DFT results

Task: estimate the GGA-PBEsol result for LiPdH (space group P4/mmm).
Answer: density of states within about 0.2 eV of the Fermi energy 0.145 states/eV per atom, isotropically averaged Drude plasma energy 5.834 eV, ab-plane unscreened plasma frequency 6.031 eV, Drude ħω_p (c-axis component) 5.418 eV, directionally averaged resistivity–mean free path product 14.25 10⁻¹⁶ Ω m² and in-plane ρλ product 14.36 10⁻¹⁶ Ω m²